[HSE06] AgZn2AlO4 [I-42m] (remark: with a line 82% as strong at 702 cm⁻¹): ν (strongest IR line, HSE06) = 464 1/cm
[HSE06] Cu3Ti2O6 [C2/m]: ν (strongest IR line, HSE06) = 228 1/cm, HSE06 integrated intensity of the strongest infrared band = 4510 km/mol per formula unit, total IR intensity per unit volume (HSE06) = 76.83 km/mol per Å³, strongest IR line intensity normalized to the sum of all IR intensities, calculated with HSE06 = 42 %, ω_max(Γ) in HSE06 without LO-TO splitting = 753 1/cm
[HSE06] Ag2CuAsSe2S2 [Pmn21]: ν (strongest IR line, HSE06) = 351 1/cm, HSE06 integrated intensity of the strongest infrared band = 383 km/mol per formula unit, total IR intensity per unit volume (HSE06) = 5.86 km/mol per Å³, strongest IR line intensity normalized to the sum of all IR intensities, calculated with HSE06 = 36 %, ω_max(Γ) in HSE06 without LO-TO splitting = 366 1/cm